Computed values

Calculations on Al-site Co in rhombohedral LaAlO<sub>3</sub> with HSE (remark: this method missed its lab check on levels) yield a full width at half maximum of the emission band at 300 K for electron capture at charge +1 of 0.63 eV. With DD-RSH-CAM, we obtain for an interstitial Ru atom in cubic La<sub>2</sub>O<sub>3</sub> (#206) (remark: a lower state may be missing; this method missed its lab check on levels) a full width at half maximum of the emission band at 300 K for electron capture at charge +3 of 0.65 eV. With HSE, we obtain for Cd-site C in Mg<sub>3</sub>CdTe<sub>4</sub> (#215) (ordered phase of the alloy) a full width at half maximum of the emission band at 300 K for electron capture at charge +1 of 0.32 eV. With HSE, we obtain for Al-site Pt in Ga<sub>7</sub>AlAs<sub>8</sub> (#216) (ordered phase of the alloy) an emission linewidth at 300 K for hole capture by the -1 charge state of 0.19 eV. With DD-RSH-CAM, we obtain for an interstitial Fe atom in YAG (Y<sub>3</sub>Al<sub>5</sub>O<sub>12</sub>) (remark: a lower state may be missing; this method missed its lab check on levels) a full width at half maximum of the emission band at 300 K for electron capture at charge +3 of 0.79 eV. Calculations on Ge-site Ta in Ge<sub>4</sub>SeS<sub>3</sub> (#2) (ordered alloy, Wyckoff position 2i, coordinated by 3 S at an average distance of 2.44 Å) with DD-RSH-CAM yield a full width at half maximum of the emission band at 300 K for electron capture at charge +1 of 0.25 eV. With DD-RSH-CAM, we obtain for Sn on Mg's site in MgZn3Se4 (P-43m) (an ordered alloy) an emission linewidth at 300 K for hole capture by the +1 charge state of 0.43 eV. With HSE, we obtain for Dy-site Cr in Dy<sub>2</sub>O<sub>3</sub> (#206) (8a site, CN = 6 (O), d<sub>avg</sub> = 2.28 Å) (remark: this method missed its lab check on levels) a full width at half maximum of the emission band at 300 K for electron capture at charge +1 of 0.72 eV. Calculations on Ga-site Na in GaAl<sub>3</sub>P<sub>4</sub> (#215) (ordered phase of the alloy) with DD-RSH-CAM yield a full width at half maximum of the emission band at 300 K for electron capture at charge -1 of 0.34 eV. Calculations on Zn-site Fe in cubic ZnS with HSE (remark: this method missed its lab check on levels) yield a full width at half maximum of the emission band at 300 K for electron capture at charge +1 of 0.34 eV. With HSE, we obtain for Al-site Li in InAlP<sub>2</sub> (#115) a full width at half maximum of the emission band at 300 K for electron capture at charge -1 of 0.31 eV. Calculations on Sc-site Ir in ScAl<sub>7</sub>N<sub>8</sub> (#8) (ordered phase of the alloy) with DD-RSH-CAM yield an emission linewidth at 300 K for hole capture by the 0 charge state of 0.59 eV. With HSE, we obtain for Zn-site Nb in MgZnSe<sub>2</sub> (#115) (ordered phase of the alloy) a full width at half maximum of the emission band at 300 K for electron capture at charge +2 of 0.36 eV. With DD-RSH-CAM, we obtain for Sn-site Er in inverse spinel Zn<sub>2</sub>SnO<sub>4</sub> (#91) (remark: a charge may not be stable; this method missed its lab check on levels) a full width at half maximum of the emission band at 300 K for electron capture at charge 0 of 0.73 eV. Calculations on Si-site Ta in zinc-blende GeSi with HSE yield an emission linewidth at 300 K for hole capture by the -1 charge state of 0.16 eV. Calculations on Ga-site Ta in luzonite Ga<sub>3</sub>AlAs<sub>4</sub> (ordered phase of the alloy) with DD-RSH-CAM yield a full width at half maximum of the emission band at 300 K for electron capture at charge +1 of 0.19 eV.